DFT results

Within B3LYP-D4/C-PCM with no outer waters, [MoF$_{2}$(H$_{2}$O)$_{4}$]⁺(aq) (octahedral, spin multiplicity 4) is found to have a highest harmonic wavenumber of 3802 cm-1.